DFT results

H interstitial defect in a low-density amorphous InGaZnO4 network (5.24 g cm⁻³) by HSE06 (remark: a learned potential made the glass; the activation energy is too high, to judge by measurements) => σ_Em,LR over samples, from the deepest site, q = +1 0.15 eV